DFT results

[r²SCAN+rVV10] sub-stoichiometric tetragonal Hf0.5Zr0.5O2 (P42/nmc) with 1.56% uncompensated vacancies on O sites, unstressed, disorder represented by a single Hf16Zr16O63 quasirandom cell (remark: not checked against measurements): average ion-clamped dielectric constant ε∞ = 5.12
[r²SCAN+rVV10] P21/c monoclinic phase of HfO2 with Ca dopants at 3.12% of cation sites and charge-neutralizing O vacancies at 1.56% of sites, unstressed, disorder represented by a single Hf31CaO63 quasirandom cell (remark: not checked against measurements): average ion-clamped dielectric constant ε∞ = 4.52
[DFT-LDA] Al-doped polar orthorhombic HfO2 (Pca2₁) with Al on 12.5% of cation sites, compensating vacancies on 3.12% of O sites, and the dopants filling adjacent cation planes normal to b in turn, Hf28Al4O62 supercell, cell shape and volume relaxed to zero stress (remark: not checked against measurements): average ion-clamped dielectric constant ε∞ = 4.92
[hybrid DFT (HSE06)] Y,Ce-codoped m-Hf0.5Zr0.5O2 (P21/c), 6.25% Y and 3.12% Ce per cation site, compensating V_O on 1.56% of O sites, unstressed, disorder represented by a single Zr15Hf14Y2CeO63 quasirandom cell (remark: not checked against measurements): average ion-clamped dielectric constant ε∞ = 4.35
[DFT (PBEsol)] Y/F co-substituted tetragonal Hf0.5Zr0.5O2 of space group P42/nmc, with Y on 6.25% of cation sites and F on 3.12% of anion sites, unstressed, disorder represented by a single Hf15Zr15Y2O62F2 quasirandom cell (remark: not checked against measurements): average ion-clamped dielectric constant ε∞ = 5.24
[hybrid DFT (HSE06)] P21/c monoclinic phase of HfO2 with La dopants at 6.25% of cation sites and charge-neutralizing O vacancies at 1.56% of sites, unstressed, disorder represented by a single Hf30La2O63 quasirandom cell (remark: not checked against measurements): average ion-clamped dielectric constant ε∞ = 4.25
[r²SCAN+rVV10] tetragonal (P42/nmc) ZrO2 with La on 12.5% of the cation sites and compensating vacancies on 3.12% of the O sites, with the dopants clustered on neighbouring sites, Zr28La4O62 supercell, cell shape and volume relaxed to zero stress (remark: not checked against measurements; the tetragonal cell is distorted, and is tetragonal only on average; the atoms moved further after the cell was relaxed, which leaves some stress): average ion-clamped dielectric constant ε∞ = 4.96
[DFT (r2SCAN)] polar orthorhombic (Pca21) ZrO2 with Ca on 3.12% of the cation sites and Nb on 6.25% of the cation sites, unstressed, disorder represented by a single Zr29Nb2CaO64 quasirandom cell (remark: not checked against measurements): average ion-clamped dielectric constant ε∞ = 5.09